[r²SCAN+rVV10] ordered PdTe0.5Se1.5 in C2/m: optical absorption per unit volume of a small spherical particle in water between 400 and 700 nm = 14 μm²/μm³, optical absorption per unit volume of a small spherical particle in water between 700 and 1350 nm = 3.5 μm²/μm³
[r²SCAN+U] manganese aluminum tungsten oxide (MnAlW2O8) in P-1: magnetic moment = 0.00 μ_B/atom
[r2SCAN] intermetallic Y2MgRh4Sn3 in P-4m2: wavelength of the reflectance dip = 640 nm, reflectivity at the bottom of the spectral dip = 51 %
[HSE06] RaMn(CO3)F2 in P63/m: highest Mn on-site moment magnitude within atom-centered spheres = 4.17 μ_B
[r2SCAN] intermetallic Ti2V2Mo in C2/m: closest V–Mo contact distance = 2.57 Å, closest Ti–Mo contact distance = 2.71 Å
[r²SCAN+U] ZnMnSi2O6 in C2/c: rate of change of the band gap with pressure = -19.3 meV/GPa, calculated hydrostatic deformation potential of the gap (dE_g/dlnV) = 1.69 eV, calculated hydrostatic deformation potential of the lowest direct gap (dE/d ln V) = 1.78 eV, slope of ln(magnetic moment) vs. ln(volume) = 0.02, B = 87.4 GPa
[r²SCAN+rVV10] PuP2S6 in P42/m: hull distance = 0.0 meV per atom, atomisation energy per atom = 4.06 eV/atom, crystal density = 3.64 g cm⁻³, ΔHf (incl. SOC) = -0.819 eV/atom
[r2SCAN] Sc4RuRh3 in Pmmm: interband imaginary permittivity ε″ at 0.5 eV = 70, interband imaginary permittivity ε″ at 0.75 eV = 57, interband imaginary permittivity ε″ at 1 eV = 43, interband imaginary permittivity ε″ at 1.25 eV = 27, interband imaginary permittivity ε″ at 1.5 eV = 19, interband imaginary permittivity ε″ at 2 eV = 10
[r2SCAN] intermetallic MgInSn2 in P4/mmm: indium 5s occupation number per atom = 1.4, centroid of the occupied In 5s PDOS (EF = 0) = -4.90 eV, indium 5p occupation number per atom = 2.0, centroid of the occupied In 5p PDOS (EF = 0) = -4.05 eV, tin 5s occupation number per atom = 1.7, centroid of the occupied Sn 5s PDOS (EF = 0) = -6.73 eV
[r²SCAN+rVV10 shifted to the HSE06 gap] strontium zinc phosphide (Sr2ZnP2) in Ibam: refractive index along the a axis at 589 nm = 3.15, refractive index n along [010] at λ = 589 nm = 3.26, refractive index for 589 nm light polarised parallel to the c-axis = 3.38
[r2SCAN] intermetallic Co5Ni4Pt in P1: magnetic moment = 1.26 μ_B/atom
[r²SCAN+rVV10] La4As2TeSe in P2/m: plasma energy = 3.66 eV, rms electron group velocity at EF = 6.09 ×10⁵ m/s, product of resistivity and mean free path = 23.3 ×10⁻¹⁶ Ω m², minimum plasma energy ħω_p = 3.47 eV, largest principal plasma frequency = 3.83 eV, figure of merit ρλ along the optimal transport axis = 21.7 ×10⁻¹⁶ Ω m²
[r2SCAN] Ag2Mg2SeO6 in C2/m: 44 component of the elastic stiffness tensor in Voigt notation = 9.0 GPa, 55 component of the elastic stiffness tensor in Voigt notation = 12.9 GPa, 66 component of the elastic stiffness tensor in Voigt notation = 75.3 GPa, 15 component of the elastic stiffness tensor in Voigt notation = 3.7 GPa, 25 component of the elastic stiffness tensor in Voigt notation = 5.7 GPa, 35 component of the elastic stiffness tensor in Voigt notation = 36.8 GPa
[r²SCAN+rVV10] C6H6N2O4S in P21: 11 component of the elastic stiffness tensor in Voigt notation = 17.0 GPa, 12 component of the elastic stiffness tensor in Voigt notation = 8.2 GPa, 13 component of the elastic stiffness tensor in Voigt notation = 14.6 GPa, 22 component of the elastic stiffness tensor in Voigt notation = 47.9 GPa, 23 component of the elastic stiffness tensor in Voigt notation = 7.2 GPa, 33 component of the elastic stiffness tensor in Voigt notation = 25.0 GPa
[r²SCAN+U] niobium vanadium oxide (NbVO4) in I41md: modulus of elasticity in shear = 98.3 GPa, modulus of elasticity = 257 GPa, Poisson's ratio = 0.31, crystal density = 5.19 g cm⁻³, B = 221 GPa, universal elastic anisotropy (AU) = 1.4
[r²SCAN+U shifted to the HSE06 gap] barium vanadium fluoride (Ba2V2F11) in P32: calculated excess of the optical onset over the energy gap = 0.00 eV, photon energy hν at the 10 per micron onset of direct absorption = 1.92 eV, direct optical absorption coefficient α at λ = 589 nm = 16 per μm, η_max of an ideal 0.5 μm thick solar cell (direct transitions only) = 11.6 %